Simulation summary

We ran r²SCAN+U on Cs4CaNi3F12 (No. 166) and found that its mass per unit volume is 4.82 g/cc and its decomposition energy (negative if stable) is -12 meV atom⁻¹.